orthorhombic K₃NbMoO₇ (#36) by DFT (r2SCAN) -> magnetic moment 0.00 μ_B/atom
tetragonal ThPd₂ (#139) by r2SCAN+rVV10 -> current spin polarization P (majority minus minority) 0.0 %, root mean square Fermi velocity 6.85 10⁵ m/s, smallest principal plasma frequency 3.25 eV, product of bulk resistivity and electron mean free path 15.9 10⁻¹⁶ Ω m², best-axis ρλ product 12.8 10⁻¹⁶ Ω m², ρλ along the worst axis 30.8 10⁻¹⁶ Ω m²
monoclinic Cu₂P₂SeS (#11) by DFT (r2SCAN) -> average volume per atom 18.3 A^3/atom
orthorhombic Cs₂CdGe₄ (#44) by r2SCAN+rVV10 -> E_form -0.16 eV/atom
Sr2CuZn2P3 (P63/mmc) by DFT (r2SCAN) -> crystallographic density D_x 4.67 g/cc, ΔE vs. competing phases -2 meV/atom, energy of cohesion 3.46 eV/atom
tetragonal ThZn₄ (#139) by r2SCAN+rVV10 -> magnetic moment 0.00 μ_B/atom
orthorhombic KLaNb₄O₁₂ (#49) by DFT (r2SCAN) -> computed band-gap energy 2.41 eV
rhombohedral HgGaAsS (#160) by DFT (r2SCAN) -> computed Kane energy parameter of the lowest vertical band-to-band transition 6.47 eV
trigonal La₂GeI₂ (#164) by HSE06 with spin-orbit coupling -> E_g (HSE06+SOC) 0.55 eV, E_inv (HSE06, negative for inverted bands) 0.72 eV, topologically nontrivial band gap calculated with HSE06 0.00 eV
orthorhombic BaZn₂O₃ (#36) by DFT (r2SCAN) -> max. k_t² 2.7 %, d_33,max 10.6 pC/N, largest e_33 over all crystal orientations 0.65 C/m2, largest thin-film transverse piezoelectric coefficient e31,f 1.11 C/m2, largest g_33 over all crystal orientations 83.1 mV m/N, maximum piezoelectric energy-harvesting FOM (e31,f)²/(ε_0ε_r) 10.6 GPa
LiSn (I41/amd) by DFT (r2SCAN) -> E_form -0.28 eV/atom; vs observed: LiSn (ζ): formation enthalpy = -70.2 kJ/mol
tetragonal thallium dilead pentabromide (#140) by HSE06+D3 -> magnetic moment 0.00 μ_B/atom
tetragonal copper(I) tetraiodomercurate(II) by hybrid DFT (HSE06) -> magnetic moment 0.00 μ_B/atom
tetragonal LiCa₃NbN₄ (#88) by r2SCAN with independent particles and HSE06's gap, where absorption reaches 1 per μm (remark: 0.31 eV above the gap) -> photon energy at α = 1 × 10⁴ cm⁻¹ 3.17 eV
trigonal PrAgCl₄ (#143), temperature: 300 by self-consistent phonons (a learned potential corrected by r2SCAN+rVV10, on DFT's structure as the potential relaxed it when warm) -> lowest static phonon frequency in the supercell at 300 K (SCPH, r2SCAN-corrected potential) -17 cm⁻¹, static frequency of the softest cell-doubling mode at 300 K (SCPH, r2SCAN-corrected potential) -17 cm⁻¹, static frequency of the lowest Γ-point optical phonon at 300 K from SCPH with an r2SCAN-corrected potential -12 cm⁻¹, static frequency of the softest zone-centre optic mode, when that mode is polar, from SCPH at 300 K using an r²SCAN-corrected interatomic potential -12 cm⁻¹, lattice anharmonicity σ at 300 K calculated by SCPH with an r2SCAN+rVV10-corrected machine-learning force field 0.36, SCPH volume V at T = 300 K with an interatomic potential corrected to the r2SCAN level 23.26 A^3/atom
hexagonal Zr₃Nb₂Al₃B (#193) by a learned potential, Reuss's bound at 300 K, on a structure that the potential relaxed and DFT didn't -> K_R (300 K, MLIP) 132.2 GPa